Computed values

BaZrTe3 [Cmmm] | PBEsol (remark: without LO-TO splitting) | highest optical phonon frequency at Γ 196 cm⁻¹